Computed values

With LDA, we obtain for hexagonal-diamond Ge [P6$_{3}$/mmc] a G$_{Hill}$ of 47.39 GPa, a VRH-averaged elastic modulus E of 115.5 GPa, a C$_{11}$ of 139.0 GPa, a C$_{12}$ of 37.18 GPa, a C$_{13}$ of 26.60 GPa and a C$_{33}$ of 157.7 GPa. Measurements on Ge (Fd-3m) find a shear modulus of 56.4 GPa (treated as isotropic solid) and a Young's modulus of 141 GPa (single crystal).

Calculations on tetragonal WGeSi [I4mm] with PET-MAD-S 1.6 (machine-learned potential) yield a G$_{Hill}$ of 152.7 GPa, a VRH-averaged elastic modulus E of 360.7 GPa, a C$_{11}$ of 347.9 GPa, a C$_{12}$ of 106.4 GPa, a C$_{13}$ of 93.92 GPa and a C$_{33}$ of 412.9 GPa.

With PBEsol, we obtain for cubic Sr$_{2}$HfGeO$_{6}$ [Fm$\bar{3}$m] a G$_{Hill}$ of 109.0 GPa, a VRH-averaged elastic modulus E of 273.0 GPa, a C$_{11}$ of 334.5 GPa, a C$_{12}$ of 107.5 GPa and a C$_{44}$ of 106.2 GPa.

Calculations on trigonal Mg$_{4}$Sn$_{3}$SiP$_{8}$ [P3m1] with PET-OMat-S (machine-learned potential) yield a G$_{Hill}$ of 22.59 GPa, a VRH-averaged elastic modulus E of 59.09 GPa, a C$_{11}$ of 82.94 GPa, a C$_{12}$ of 44.00 GPa, a C$_{13}$ of 27.13 GPa and a C$_{33}$ of 99.35 GPa.

Calculations on hexagonal GaP [P6$_{3}$mc] (lattice fixed to that of InP) with GFN1-xTB (tight binding) yield a G$_{Hill}$ of 28.24 GPa, a VRH-averaged elastic modulus E of 64.12 GPa, a C$_{11}$ of 70.86 GPa, a C$_{12}$ of 12.29 GPa, a C$_{13}$ of 7.15 GPa and a C$_{33}$ of 69.16 GPa. Experiment gives unstrained GaP (F-43m) a shear modulus of 56.5 GPa and a Young's modulus of 142 GPa.

Calculations on cubic K$_{4}$SnS$_{4}$ [P$\bar{4}$3m] with PBE yield a G$_{Hill}$ of 7.80 GPa, a VRH-averaged elastic modulus E of 20.18 GPa, a C$_{11}$ of 29.16 GPa, a C$_{12}$ of 9.80 GPa and a C$_{44}$ of 6.75 GPa.

Calculations on orthorhombic Al$_{5}$NP$_{3}$As [Imm2] with GFN1-xTB (tight binding) yield a G$_{Hill}$ of 34.55 GPa, a VRH-averaged elastic modulus E of 89.39 GPa, a VRH Poisson's ratio of 0.294, a H$_{V}$ (empirical estimate) of 5.216 GPa, an aggregate compressional wave velocity V$_{P}$ of 6.617 km/s and a S-wave velocity of the polycrystalline material of 3.576 km/s.

With SevenNet-l3i5 (machine-learned potential), we obtain for tetragonal BaSrZr$_{2}$O$_{6}$ [P4/mmm] a G$_{Hill}$ of 85.84 GPa, a VRH-averaged elastic modulus E of 216.5 GPa, a C$_{11}$ of 301.2 GPa, a C$_{12}$ of 76.91 GPa, a C$_{13}$ of 75.06 GPa and a C$_{33}$ of 301.5 GPa.